Calculated properties

crystal; functional; remark; result
non-crystalline aluminum barium oxynitride (Al0.89Ba0.11O0.678N0.511); r²SCAN+rVV10; a learned potential made the glass; "average Al Born effective charge Z* 2.58 e; average Ba Born effective charge Z* 2.72 e; average N Born effective charge Z* -2.35 e; average O Born effective charge Z* -2.06 e"
non-crystalline Si0.75Ti0.25Ox; r²SCAN+rVV10; a learned potential made the glass; "constant-volume specific heat (harmonic approximation, 100 K) 0.267 J g⁻¹ K⁻¹; constant-volume specific heat (harmonic approximation, 150 K) 0.411 J g⁻¹ K⁻¹; constant-volume specific heat (harmonic approximation, 200 K) 0.531 J g⁻¹ K⁻¹; constant-volume specific heat (harmonic approximation, 250 K) 0.631 J g⁻¹ K⁻¹; constant-volume specific heat (harmonic approximation, 300 K) 0.714 J g⁻¹ K⁻¹; constant-volume specific heat (harmonic approximation, 400 K) 0.838 J g⁻¹ K⁻¹"
amorphous Fe39Co31B30; r2SCAN; a learned potential made the glass; "gravimetric density 7.531 g/cm³; average coordination number 11.985; average bond length 2.384 angstrom; formation energy -0.030 eV/atom"
non-crystalline Te0.51Si0.29In0.2; r²SCAN+rVV10; a learned potential made the glass; "gravimetric density 4.866 g/cm³; Young modulus 26.183 GPa; average coordination number 2.940; average bond length 2.650 angstrom; formation energy -0.092 eV/atom"
non-crystalline Bi0.6Te0.4O1.7; r²SCAN with HSE06's shift; a learned potential made the glass; "calculated Tauc gap energy ET 3.421 eV; refractive index (633 nm) 2.317"
non-crystalline Se0.54S0.3Ge0.16; r²SCAN+rVV10; "a learned potential made the glass; its conductivities tend to be high"; "minimum thermal conductivity κ_min at 300 K from the Cahill model 0.24 W/m-K; high-temperature limit of the Cahill-Pohl minimum thermal conductivity 0.25 W/m-K; longitudinal elastic wave speed 2.07 km s⁻¹; transverse speed of sound 1.12 km s⁻¹"
amorphous In55Ge21Sn14W10 oxide; r²SCAN+rVV10; "a learned potential made the glass; this method failed its lab check; its conductivities tend to be low"; "harmonic Allen-Feldman heat conductivity at 300 K 0.650 W/m-K; thermal diffusivity at 300 K 0.279 mm²/s"
a-Mo0.67Si0.33; r2SCAN; "a learned potential made the glass; some cells are partly ordered"; specific mass 8.20 g/cm³